Q: What does HSE06+D3 give for AuS (C2/m) (biaxially strained by -0.75% in the (100) plane)?
A: The longest center-to-vertex distance in the Au coordination polyhedron is 2.349 Å and the out-of-plane strain ε⊥ for the (100) orientation is 0.970 %.

Task: estimate the r2SCAN meta-GGA result for η-Sn4Au (Ccce) (+3% strain applied along the [100] axis).
Answer: longest center-to-vertex distance in the Au coordination polyhedron 2.913 Å and mean transverse strain ε_trans -1.051 %

Task: estimate the r2SCAN meta-GGA result for B19 TiAu (Pmma) (+1% biaxial strain in the (001) plane).
Answer: longest center-to-vertex distance in the Au coordination polyhedron 2.991 Å and out-of-plane strain ε⊥ for the (001) orientation -0.901 %

Task: estimate the r2SCAN meta-GGA result for CsKAuP (P21/m) (at 4 GPa).
Answer: longest center-to-vertex distance in the Au coordination polyhedron 2.393 Å and ΔV/V -12.52 %

Q: What does r2SCAN meta-GGA give for La2AgAuIn2Ga4 (C2) (-0.8% biaxial strain in the (001) plane)?
A: The longest center-to-vertex distance in the Au coordination polyhedron is 2.697 Å and the out-of-plane strain ε⊥ for the (001) orientation is 0.647 %.

Q: What does r2SCAN meta-GGA give for AuKRbAs (Ama2) (external pressure of 6 GPa)?
A: The longest center-to-vertex distance in the Au coordination polyhedron is 2.484 Å and the ΔV/V is -16.47 %.

Task: estimate the r2SCAN meta-GGA result for AuCs2As (Cmcm) (biaxially strained by -1.5% in the (001) plane).
Answer: longest center-to-vertex distance in the Au coordination polyhedron 2.499 Å and out-of-plane strain ε⊥ for the (001) orientation 1.666 %

Task: estimate the r2SCAN meta-GGA result for Au2AgTeSe3I (Cm) (+3% strain applied along the [001] axis).
Answer: longest center-to-vertex distance in the Au coordination polyhedron 3.397 Å and mean transverse strain ε_trans -0.967 %